Simulation summary

Formula  Symmetry  Case  Functional  Electron affinity [eV]
CuAlSeS  I212121  (101) surface, ending in Cu over Se, from the bulk band edges  HSE06  3.33